Calculated properties

Compound	Space group	Case	Functional	Remark	Result
Zr2AuAl3	R-3m	neutral Al vacancy, 48-atom simulation cell	TM	-	density of states N(E) averaged over approximately EF ± 0.4 eV 0.766 states/eV per atom
Ta2O5	Pmmn	Si substituting for O (site 1 of 3), dopant: Si, 10%	DFT-HSE06	doubtful	total spin magnetic moment of the cell 0.375 Bohr magnetons; largest on-site spin moment 0.097 Bohr magnetons
Cs4TeSeO8	Cmmm	-	DFT-PBEsol	-	cell volume per atom 17.6 Å³ per atom
Ti2InN	R3m	neutral interstitial B, 28-atom simulation cell	SOGGA	-	density of states N(E) averaged over approximately EF ± 0.4 eV 0.521 states/eV per atom
Y2LuScO6	P-6m2	(11-20) surface, 3.6 Å film	HSEsol+SOC	-	theoretical minimum vertical band gap 4.654 eV
Ni5Si	Cmmm	-	DFT-r2SCAN	doubtful	Hill shear modulus 100.0 GPa; Young's modulus (Voigt–Reuss–Hill average) 261.9 GPa; ν (Hill average) 0.309; longitudinal sound velocity vl (polycrystalline) 6.522 km s⁻¹; speed of sound (shear waves, polycrystal) 3.426 km s⁻¹; ΘD (elastic) 521.8 K
Nb8Ni3Pt	I4mm	-	DFT-r2SCAN	-	B0 194 GPa
InGa3Al2As6	Pm	neutral As vacancy (site 2 of 6), 48-atom cell, μi = μi(pure element)	LAK	doubtful: it includes the strain energy of another functional's geometry	formation energy E_f 4.41 eV